* MgCd2Se3 (space group I-4m2): GGA-PBE volumetric mass density 4.670 g/cm3, mean nearest-neighbor separation 2.641 angstrom, cell length a 4.347 angstrom, lattice constant c 18.29 angstrom, Se-site bond length averaged over the 4 nearest neighbours 2.655 angstrom
* wurtzite zinc oxide: GGA-PBE calculated band-gap energy 0.72 eV; vs experiment: band gap = 3.37 eV (wurtzite, bulk)
* SiGe5N8 (space group Pm): GGA-PBE smallest first-neighbour distance of silicon 1.752 angstrom, maximum distance from Si to its first-shell neighbors 1.800 angstrom
* Cs2ClBr (space group P4/mmm): SCAN E_form -2.20 eV per atom